According to PBEsol, tetragonal Ge1 Ir8 in I4/mmm has a mean atomic volume of 14.2 Å3/atom.
According to r2SCAN, FeAu in P4/mmm (remark: doubtful) has a mean Fermi speed of 5.031 10⁵ m/s.
According to PBEsol, orthorhombic Al4 Cu2 Rh1 in Cmmm (biaxial ε_∥ = +2%, (001) plane) has a mean atomic volume of 14.6 Å3/atom.
According to r2SCAN, Sc3S4 in C2/m has a mean atomic volume of 20.2 Å3/atom.
According to SevenNet-l3i5 (machine-learned potential), triclinic C6H3I2NO3 in P-1 (remark: doubtful: it includes the strain energy of another functional's geometry) has a formation enthalpy of -0.13 eV atom⁻¹.
At the PBEsol level, Ti3Sn in Cmcm (at 8 GPa) shows a mean atomic volume of 16.4 Å3/atom.
According to PET-MAD-S 1.6 (machine-learned potential), rhombohedral Al5 P4 Se1 in R-3m (remark: without LO-TO splitting) has a top zone-centre optical mode of 394 cm-1.
According to LDA, rhombohedral Au1 Ba2 Co1 in R3m (in the Ba2IrAu lattice) (remark: doubtful) has a mean Fermi speed of 1.841 10⁵ m/s.